According to HSE06, InAl$_5$NP$_3$As$_2$ (Pm, No. 6) has a V/N of 20.1 A^3/atom.
According to SevenNet-l3i5 (machine-learned potential), Mg4CdS4Te (I4/m) has a V/N of 20.3 A^3/atom.
According to WC, SbNiF$_6$ (R$\bar{3}$, No. 148) (under 6 GPa pressure) has a V/N of 12.0 A^3/atom.
According to r2SCAN, Cu$_7$W (Fm$\bar{3}$m, No. 225) has a V/N of 12.2 A^3/atom.